r²SCAN ΔSCF on r²SCAN+rVV10 geometries predicts that a C atom (in C16H41HfN4; bonded to 2 H, N and C; C-N 1.49 Å, C-C 1.51 Å; one of 3 alike) of reacted Hf(NEt2)4 (turned into C16H41HfN4 (with H from the slab, on O)) on a-SiO2 (4.1 OH/nm²) (surface coverage 0.34 nm⁻²) (remark: its lab check passed, but had no case like this; one small patch, and a learned potential made the glass; the surface is metastable, as it has a lower form; other products may be lower) has a C 1s binding energy (referenced to the vacuum level of the adsorbate-free surface, calibrated to one measured line) of 291.50 eV.